Computed values

- VTi5C6 in C2/m, #12, on the lattice of Hf5VC6: PBEsol reflectance at 589 nm 54.81 %, refractive index at 589 nm 4.125, extinction coefficient at 589 nm 3.202, refractive index at 193 nm 1.262, extinction coefficient at 193 nm 2.306
- HgCdSTe in R3m, +1% biaxial strain in the (0001) plane: PET-OMat-S (machine-learned potential) volume 32 Å³/atom
- ordered Ge1.5Si1.5C2 in Imm2, #44: PET-OMat-S (machine-learned potential) volume 13 Å³/atom
- Sc4Sr2BaO9 in R-3m, #166: MACE-MPA-0 (machine-learned potential) shear modulus (Hill average) 50.96 GPa, Young's modulus (Hill average) 133.9 GPa, elastic constant C11 221.6 GPa, elastic constant C12 76.53 GPa, elastic constant C13 48.88 GPa, elastic constant C33 288.7 GPa
- Fe3Mn2Pt4Ag3 in P2/m: r2SCAN (remark: doubtful: it includes the strain energy of another functional's geometry) formation energy -0.1 eV/atom
- FeV2TeS5 in Cm: LDA density of states within about 0.2 eV of the Fermi level 0.621 states/eV per atom, spin polarisation near the Fermi level -55.32 %, largest spin moment on one atom 2.007 μB
- GaAlRe2Si2 in Pmma, #51: r2SCAN energy relative to the P4mm order 6.956 meV/atom
- In3GaAs4 in I4/mmm: MN15-L density of states within about 0.2 eV of the Fermi level 0.548 states/eV per atom
- Ni2AuSn4 in R-3m, +1.2% biaxial strain in the (11-20) plane: PBEsol density of states within about 0.2 eV of the Fermi level 0.384 states/eV per atom, energy relative to the unstrained cell 2.859 meV/atom, mean in-plane stress, positive in tension 1.908 GPa
- Ni2Al3 in I4/mmm: AM05 formation energy -0.5 eV/atom; vs experimental value: Ni2Al3 (P-3m1): formation enthalpy -67.5 kcal/mol, or -0.585 eV/atom (298 K)
- Co2CuAl3 in P4/mmm, +0.75% biaxial strain in the (100) plane: r²SCAN+rVV10 volume 12 Å³/atom
- GaMnMo4Se8 in F-43m, #216, -3% biaxial strain in the (111) plane: LDA density of states within about 0.4 eV of the Fermi level 0.496 states/eV per atom, spin polarisation near the Fermi level -54.62 %, largest spin moment on one atom 2.475 μB